First-principles data

gaseous RhH3 (name: rhodium trihydride) was studied in ωB97M-V//ωB97X-D3(BJ) (remark: not checked against measurements), where its vertical ionization energy equals 9.34 eV, its AIE (cation rearranges) equals 8.38 eV, its EA_v equals 0.02 eV, its electron affinity E(optimized neutral) − E(optimized anion) equals 0.56 eV and its VDE of the anion equals 2.86 eV.
Within CCSD(T)//ωB97X-D3(BJ), gaseous Ru(allyl)2 (name: bis(allyl)ruthenium) (remark: not checked against measurements; a ground state's spin is unsure) is found to have a vertical ionization energy of 7.12 eV, an adiabatic ionization energy of 6.65 eV and an electron affinity E(optimized neutral) − E(optimized anion) of 1.17 eV.
Within PBE0-D3(BJ)//ωB97X-D3(BJ), gaseous SO2 (name: sulfur dioxide) is found to have a vertical ionization energy of 12.42 eV.
Within B2GP-PLYP-D3(BJ)//ωB97X-D3(BJ), gaseous BCl(OH) (name: chloro(hydroxo)boron) (remark: not checked against measurements) is found to have a vertical ionization energy of 8.68 eV, an adiabatic ionization energy of 7.03 eV, an EA_v of 0.41 eV, an AEA (anion consists of loosely bound fragments) of 1.91 eV and a vertical detachment energy of the anion (weakly bound fragments) of 4.54 eV.
gaseous GeMe3(vinyl) (name: trimethyl(vinyl)germane) was studied in ωB97M-V//ωB97X-D3(BJ) (remark: not checked against measurements), where its vertical ionization energy equals 9.58 eV and its adiabatic ionization energy equals 8.93 eV.
gaseous InClBr2 (name: dibromochloroindium) was studied in B2GP-PLYP-D3(BJ)//ωB97X-D3(BJ) (remark: not checked against measurements), where its vertical ionization energy equals 10.95 eV, its adiabatic ionization energy equals 10.29 eV, its EA_v equals 1.25 eV, its electron affinity E(optimized neutral) − E(optimized anion) equals 2.42 eV and its VDE of the anion equals 3.37 eV.
gaseous TiCp(NH2) (name: amido(cyclopentadienyl)titanium) was studied in ωB97M-V//ωB97X-D3(BJ) (remark: not checked against measurements), where its vertical ionization energy equals 6.09 eV and its adiabatic ionization energy equals 6.00 eV.
Within ωB97M-V//ωB97X-D3(BJ), gaseous Sn(tBu)(NMe2)3 (name: (tert-butyl)tris(dimethylamido)tin) (remark: not checked against measurements) is found to have a vertical ionization energy of 7.44 eV, an adiabatic ionization energy of 6.90 eV, an electron affinity E(optimized neutral) − E(optimized anion) of 0.10 eV and a VDE of the anion of 1.30 eV.
gaseous Fe(PF3) (name: (trifluorophosphine)iron) was studied in B2GP-PLYP-D3(BJ)//ωB97X-D3(BJ) (remark: not checked against measurements; a ground state's spin is unsure), where its vertical ionization energy equals 6.66 eV and its adiabatic ionization energy equals 6.52 eV.
Within CCSD(T)//ωB97X-D3(BJ), gaseous Si(NHMe) (name: (methylamido)silicon) (remark: not checked against measurements) is found to have a vertical ionization energy of 6.69 eV and an adiabatic ionization energy of 6.63 eV.
gaseous MoO2(Me-amd)2 (name: bis(N,N'-dimethylacetamidinato)dioxomolybdenum) was studied in r²SCAN-D4//ωB97X-D3(BJ) (remark: not checked against measurements), where its vertical ionization energy equals 7.27 eV, its adiabatic ionization energy equals 7.16 eV, its EA (adiabatic, to the rearranged anion) equals 0.74 eV and its anion VDE (rearranged anion structure) equals 1.48 eV.
Within CCSD(T)//ωB97X-D3(BJ), gaseous Al(CF3)Cl (name: chloro(trifluoromethyl)aluminium) (remark: not checked against measurements) is found to have a vertical ionization energy of 8.90 eV, an AIE (cation rearranges) of 6.33 eV, an EA_v of 2.00 eV, an electron affinity E(optimized neutral) − E(optimized anion) of 2.49 eV and a VDE of the anion of 2.94 eV.